Calculated properties

When V-doped 2H-WS2 (P63/mmc) with 4.17% of W sites substituted (7.7×10²⁰ cm⁻³) (non-SOC calculation, bulk layered phase, ordered array of charge-neutral dopants, undoped lattice constants from r2SCAN+rVV10) is calculated with LAK on r2SCAN+rVV10 geometries (remark: the same calculation in HSE06 missed its lab check), the conductivity effective mass along c for the undoped host with rigid bands at the same hole concentration is 0.933 m0 and the rigid-band basal-plane (⊥ c) hole optical mass of the dopant-free host at the same carrier concentration is 0.716 m0.
When the gas-phase dissociative ionization e⁻ + tBuCHO → CH3C(CH2)(CH3)CHO + H⁺ + 2 e⁻ (parent molecule: 2,2-dimethylpropanal) is calculated with B2GP-PLYP-D3(BJ)//ωB97X-D3(BJ) (remark: this method's mean absolute error is over its lab check's limit), the thermodynamic energy threshold E_thr at 0 K is 17.80 eV.
When a surface Ti atom (bonded to 5 N, and to F of the adsorbate; 0.1 Å below the adsorbate-free surface's top heavy atom; one of 4 alike) beside intact adsorbed HfF4 on bare TiN(100) surface (θ = 0.86 nm⁻²) is calculated with RPBE ΔSCF on r2SCAN+rVV10 geometries (remark: its lab check passed, but had no case like this; its calibration, in a metal, may not carry over), the Ti 2p3/2 BE (vs. E_F, one-point calibration to experiment) is 454.80 eV.
When a surface N atom (bonded to 2 Si, and to Hf of the adsorbate; 1.5 Å below the adsorbate-free surface's top heavy atom) beside the adsorbed product of the step Hf-N-H* + AlCl3 → Hf-N-AlCl2* + HCl (earlier: HfCl4 binds at N-H and loses Cl as HCl, then NH3 replaces the grafted group's Cl with NH2, releasing HCl (three times)) on β-Si3N4(0001) termination carrying 6.0 NH2 + 6.0 NH per nm² (θ = 0.67 nm⁻²) is calculated with r2SCAN ΔSCF on r2SCAN+rVV10 geometries (remark: its lab check passed, but had no case like this; the product may have lower forms), the E_B(N 1s) (adsorbate-free surface E_vac = 0, calibrated to one experimental line) is 399.48 eV, the XPS chemical shift of N 1s from the substrate component is -0.94 eV, the initial-state contribution to the N 1s core-level shift relative to the substrate peak is -0.85 eV and the final-state component of the N 1s CLS (referenced to the substrate line) is -0.09 eV.
We ran LAK on r2SCAN geometries on an O atom (bonded to 2 In, 1 Ga and 1 Zn; 3.23 Å from the defect) at an O vacancy (charge +2; the missing O was bonded to 2 In and 2 Zn; nearest metals Zn at 1.9 Å, In at 2.2 Å, In at 2.3 Å, Zn at 2.6 Å and Ga at 3.2 Å) in amorphous InGaZnO_x (In/Ga/Zn molar ratio 5/1/6) (remark: such values missed their lab check; a learned potential made the glass) and found that its electric quadrupole coupling constant C_Q of the O-17 nucleus is 2.55 MHz.
We ran ωB97M-V/SMD//B3LYP-D4 with no outer waters on aqueous [Sb(H3SiO4)(OH)2(H2O)] (seesaw, singlet, ligand bound by 1 O, protonated at O ×3; ligand, in any protonation state: silicate) and found that its IAO charge on Sb is 1.64 e, its IAO fragment charge of the H3SiO4 ligand is -0.73 e, its IAO-derived charge of the aquo ligand is 0.09 e, its average OH ligand charge (IAO) is -0.51 e and its most positive IAO partial charge among the hydrogen atoms is 0.425 e.
We ran ωB97M-V//ωB97X-D3(BJ) on the gas-phase dissociation Ta(vinyl)Cl4 → TaCl4 + C2H3 (remark: not checked against measurements) and found that its D_0 is 2.64 eV.
When tetragonal (P42/nmc) HfO2 doped with 6.25 at.% Ti (cation basis) (in-plane cell vectors of the polar phase's (111) plane scaled by +3% biaxial strain, own orientation of lowest energy, one special quasi-random Hf30Ti2O64 cell) is calculated with PBEsol (remark: not checked against measurements; the tetragonal cell is distorted, and is tetragonal only on average), the computed band gap (counting any defect levels) is 3.22 eV.
When a Zn atom (bonded to 4 O; 3.85 Å from the defect) at an O vacancy holding one H (charge +1; as H on metal; the missing O was bonded to 2 Ga and 1 Zn; nearest metals Zn at 1.9 Å, Ga at 1.9 Å, Ga at 1.9 Å, Ga at 3.2 Å and Ga at 3.4 Å) in amorphous InGaZnO_x (In/Ga/Zn molar ratio 1/1/4) is calculated with r2SCAN (remark: not checked against measurements; a learned potential made the glass; without the cell's charged background, about 0.2 eV higher per unit of positive charge; with the core hole its sign may differ), the Zn 1s BE shift (initial state only) vs. mean Zn BE of the defect-free film is -0.19 eV and the initial-state Zn 1s core-level shift (CLS) from the same atom's binding energy in the pristine structure is 0.02 eV.
We ran HSE06 ΔSCF on r2SCAN geometries on a Ga atom (neighbours O at 1.82, 1.84, 1.86, 2.02 and 2.24 Å; nearest metal Zn at 2.99 Å; 2.67 Å from the defect) at interstitial H (charge +1; as a hydroxyl; nearest metals Zn at 2.6 Å, Ga at 2.7 Å, In at 2.7 Å, Zn at 2.7 Å and Zn at 2.8 Å) in amorphous InGaZnO4 (cooled at 270 K/ps) (remark: not checked against measurements; a learned potential made the glass; without the cell's charged background, about 0.2 eV higher per unit of positive charge) and found that its ΔBE(Ga 2p) relative to the Ga mean in the defect-free film is 0.28 eV.
We ran optB88-vdW//rev-vdW-DF2 on Cp-covered Cu(111) (in-plane cell area 1.41 nm²) (remark: not checked against measurements) and found that its mean reaction energy per adsorbate for forming the adlayer from CH4(g) and H2(g), at 0.7 nm⁻² is 5.19 eV, its mean reaction energy per adsorbate for forming the adlayer from CH4(g) and H2(g), at 1.4 nm⁻² is 5.22 eV, its mean reaction energy per adsorbate for forming the adlayer from CH4(g) and H2(g), at 2.1 nm⁻² is 5.25 eV, its mean reaction energy per adsorbate for forming the adlayer from CH4(g) and H2(g), at 2.8 nm⁻² is 5.29 eV, its mean reaction energy per adsorbate for forming the adlayer from CH4(g) and H2(g), at 3.5 nm⁻² is 5.62 eV and its mean reaction energy per adsorbate for forming the adlayer from CH4(g) and H2(g), at 4.3 nm⁻² is 5.88 eV.
We ran LAK on r2SCAN geometries on an In atom (bonded to 5 O; 3.26 Å from the defect) at interstitial H (charge -1; as a hydroxyl; nearest metals Zn at 2.5 Å, In at 2.6 Å, In at 2.7 Å, Zn at 2.8 Å and In at 2.8 Å) in amorphous In-Zn oxide (In:Zn = 1:1) (remark: such values missed their lab check, which had only other elements; a learned potential made the glass; it may ionize in a larger cell; metals trap two of the electrons, and in HSE06 such forms are almost never as stable as charge +1; includes a lasting rearrangement of the glass) and found that its ¹¹⁵In quadrupolar coupling constant C_Q is 177 MHz.
When an O atom (bonded to 1 In, 1 Ga and 2 Zn; 3.23 Å from the defect) at an O vacancy (charge 0; the missing O was bonded to 1 In, 1 Ga and 2 Zn; nearest metals In at 1.5 Å, Zn at 2.2 Å, Zn at 2.3 Å, Ga at 2.7 Å and Zn at 3.5 Å) in amorphous InGaZnO_x (In/Ga/Zn molar ratio 1/1/2) is calculated with HSE06 on r2SCAN geometries (remark: such values missed their lab check; a learned potential made the glass), the electric quadrupole coupling constant C_Q of the O-17 nucleus is 3.08 MHz.
When the reaction Ti(N(CH3)2)4* → Ti(N(CH3)2)3* + N(CH3)2* on Si-terminated C54-TiSi2(111) precovered with 8.8 Cl per nm² (in-plane cell area 1.82 nm²) is calculated with rev-vdW-DF2 (remark: this method missed its lab check on clean surfaces' barriers; the surface itself rearranges; the layer rearranges into a higher form than its reference, and a lower one may exist; may include a further rebuilding of the surface; any barrier to entering the layer is left out; only an estimate, as no saddle converged), the E_a,app (from the gas-phase reactant) is 0.00 eV.
When wurtzite Al0.67Sc0.33N with Zn on 12.5% of the cation sites and compensating vacancies on 4.17% of the N sites (stress-free, one quasi-random Al26Sc16Zn6N46 cell) is calculated with r2SCAN+rVV10, the effective coordination of N atoms is 3.8 and the average bond length l_av of N is 1.952 Å.
When the gas-phase insertion transition state [GeH4···GeH2]‡ leading to GeH3GeH3 (along the singlet reaction coordinate) is calculated with ωB97X-D3(BJ), the breaking germanium–hydrogen bond distance is 2.12 Å, the Mayer bond order (MBO) of the Ge–H bond being broken is 0.19, the Ge–Ge distance of the bond being formed is 2.61 Å, the forming Ge···Ge Mayer bond order is 0.68, the forming Ge–H bond length is 1.60 Å and the Mayer bond index for the forming Ge-H bond is 0.74.
We ran r2SCAN+rVV10 on single W atom on freestanding 1H-phase MoS2 monolayer with both S atoms removed from each of two neighbouring columns (at its adsorption site) and found that its W Bader charge is 0.46 e, its μ_W (Hirshfeld) is 0.00 μ_B, its total spin moment M_tot is 0 μ_B, its minimum W–Mo distance is 2.43 Å and its minimum W–S distance is 2.51 Å.
When an ordered monolayer of the thiol C6H5F9S (R-SH → RS* + ½ H2, R = 1H,1H,2H,2H-perfluorohexyl) on pristine (111) facet of Ag (areal density 3.47 nm⁻², 1-molecule supercell) is calculated with optB88-vdW on rev-vdW-DF2 geometries (remark: not checked against measurements; noisy by about 0.05 eV), the φ (uncoated substrate) is 4.77 eV.
When one Ne atom in TiO2 in non-crystalline form (at the bottleneck of one simulation cell, within a ring of 5 Ti and 5 O, centered 1.79 Å from the nearest atom of the unperturbed glass, shortest contact Ne···O 2.18 Å) is calculated with r2SCAN on r2SCAN+rVV10 geometries (remark: not checked against measurements; a learned potential made the glass), the E_TS − E_gas for permeation (TS: highest point of the easiest path through the glass, gas: free-gas reference state) is 2.07 eV and the bottleneck energy of the easiest diffusion path through the glass, relative to the most stable site is 1.71 eV.
We ran PBEsol ΔSCF on r2SCAN+rVV10 geometries on a Mo atom (bonded to 6 F) of intact adsorbed MoF6 on Mo(110)-(2×1) with 0.5 ML of O in threefold hollow sites (θ = 0.89 nm⁻²) (remark: its lab check passed, but had no case like this; partly dissociated, with a bond stretched by over 18%; at best metastable, as a reacted form is lower; a bond of the surface opens; about the mean of a spin-split line; less sure for a transition metal in a compound) and found that its Mo 3d5/2 BE (vs. E_F, one-point calibration to experiment) is 229.60 eV and its XPS chemical shift of Mo 3d5/2 from the substrate component is 1.71 eV.
When Ge-H scission by F⁻(aq) (SiGe model cluster: GeH(SiH3)2-H) (3 additional explicit water molecules, 1 M etchant, direct pathway without adduct formation) is calculated with LC-ωPBE-D3(BJ)/SMD//B3LYP-D4 (remark: this method missed its lab check; ωB97M-V's barriers for Ge and SiGe are far above those from measured etch rates), the Δ‡G at 25 °C (greatest increase from the reactants or any preceding local minimum) is 193.7 kJ mol⁻¹ and the base-10 logarithm of the per-bond Eyring rate in s⁻¹ at 25 °C and an etchant concentration of 1 mol L⁻¹ is -21.1.
When CaTiO3 perovskite ((111) film at +2% biaxial strain, space group Pc, pseudocubic axes a ≤ b ≤ c) is calculated with PBEsol (remark: the same calculation in PBEsol on the r2SCAN+rVV10 structure missed its lab check), the high-frequency dielectric constant along a is 6.12, the ε_∞ along b is 6.12 and the clamped-ion dielectric constant in the c direction is 5.93.
We ran transition-state theory on optB88-vdW//r2SCAN+rVV10 on the reaction O-H* + Hf(NMe2)4 → O-Hf(NMe2)3* + HNMe2 (Hf(NMe2)4 = tetrakis(dimethylamido)hafnium) at a full inhibitor layer of methanethiol (bound by MeSH + OH* → CH3S* + H2O; 3.3 per nm²) on amorphous HfO2 with 6.7 OH per nm² (1.19 nm² cell, gas at 10 Pa) (remark: not checked against measurements; from a constrained structure, not a true saddle; one patch of a glass that a learned potential made; with estimated vibrations) and found that its log10(r_net / s⁻¹) per site at 150 °C, competing reactions neglected is 4.1, its log10(r_net / s⁻¹) per site at 250 °C, competing reactions neglected is 4.1 and its log10(r_net / s⁻¹) per site at 350 °C, competing reactions neglected is 4.0.
When Cu_6 on bare Ge(100)-p(2×2) featuring buckled surface dimers, no passivation (putative global minimum, unreacted with the surface) is calculated with rev-vdW-DF2 (remark: the same calculation in r2SCAN+rVV10 missed its lab check; an atom lies within the surface; includes the cost of raising sunken adatoms to the surface), the energy gain per atom on clustering of isolated adatoms (positive if clustering is favourable) is 0.42 eV.
When thermal ALD of Ni2Si on Ni-terminated δ-Ni2Si(100) (axes b < a < c) from Ni(tmeda)Cl2, then SiHCl3, then H2 (doses: 10 Pa for 2 s then 100 Pa for 10 s then 100 Pa for 10 s, with 5 s purges, tmeda: tetramethylethylenediamine) is calculated with a mean-field microkinetic model on r2SCAN+rVV10//rev-vdW-DF2 (worse than guessing on published processes) (remark: this model missed its lab check; growth from the precursor alone may be false; the model has no sink for the precursor's carbon, so any that stays limits growth; some by-products' volatility is assumed; the precursor may be bound too weakly, as this method favours another spin; self-limited growth, off the film's composition; the amount may depend on the film's assumed reach), the net areal density of Ni atoms added per cycle at 300 °C is 23 atoms/nm² and the net areal density of Si atoms added per cycle at 300 °C is 30 atoms/nm².
We ran binary-encounter-Bethe (BEB) theory on Hartree-Fock orbitals with an ωB97M-V threshold on gaseous MoClI (name: chloroiodomolybdenum) (remark: not checked against measurements; Hartree-Fock's electronic state may differ from DFT's) and found that its k_ion (Maxwellian electrons, k_BT = 2 eV) is 5.8e-16 m³/s, its k_ion (Maxwellian electrons, k_BT = 3 eV) is 4.3e-15 m³/s, its k_ion (Maxwellian electrons, k_BT = 5 eV) is 2.5e-14 m³/s and its k_ion (Maxwellian electrons, k_BT = 10 eV) is 1.1e-13 m³/s.
We ran r2SCAN on a Ga atom (bonded to 5 O; 3.44 Å from the defect) at interstitial H (charge -1; as H on metal; nearest metals Ga at 1.5 Å, Ga at 2.9 Å, Ga at 2.9 Å, Ga at 3.0 Å and Ga at 3.0 Å) in amorphous Ga2O3 (remark: such values missed their lab check; a learned potential made the glass; usually not the lowest form at this charge; includes a lasting rearrangement of the glass) and found that its quadrupole interaction constant C_Q of the ⁷¹Ga nucleus is -23.8 MHz and its EFG asymmetry parameter η is 0.22.
We ran optB88-vdW//rev-vdW-DF2 on the NiCl2* + SiH3* → NiCl* + SiH3Cl* step on the (111) surface of NiSi with mixed Ni/Si termination (remark: this method puts whole depositions too far uphill) and found that its surface reaction energy ΔE, each adsorbate in its own cell is 0.54 eV.
We ran scalar-relativistic r2SCAN on an isolated P⁰–Sb⁰ atom pair (lowest electronic state found, classical scattering, repulsive part of the potential, Sb projectile on a stationary P target, lab-frame energy) (remark: not checked against measurements) and found that its cross-section for nuclear stopping at an energy of 493 eV is 665 eV Å², its cross-section for nuclear stopping at an energy of 1479 eV is 1190 eV Å² and its cross-section for nuclear stopping at an energy of 4931 eV is 2060 eV Å².
When an Ca atom inserted into amorphous SiBCN containing 8% H (charge state 0, averaged over the lowest-energy site in each cell) is calculated with r2SCAN (remark: this method missed its lab check; the glass is a bond-switching model; the guest binds to a flaw of the glass in some cells), the nearest-neighbour distance from Ca is 2.30 Å.
We ran HSE06 (relaxed in HSE06) on Cl on O's site in amorphous In-Ga oxide (In:Ga = 2:1) (at an O site originally bonded to Ga at 1.85 Å, Ga at 1.87 Å, In at 2.30 Å, Fermi level at the conduction band minimum, against ½Cl2 and ½O2) (remark: a learned potential made the glass; not checked against measurements; one site in one model; may include the glass's own relaxation; includes a lasting rearrangement of the glass; the glass itself moved as HSE06 relaxed it) and found that its E_form, charge state -1 is 3.07 eV.
We ran r2SCAN on copper interstitial in amorphous Ru37Ta37N26 (inserted into the largest voids, then relaxed, average over sites) (remark: a learned potential made the glass) and found that its net Bader charge on Cu in the relaxed resting position is -0.07 e, its volume assigned to copper at rest by Bader partitioning of the charge density is 12.1 Å^3, its magnetic moment of Cu at rest is 0.0 μ_B and its d_min(Cu–X) at rest, X = any neighbouring atom is 2.03 Å.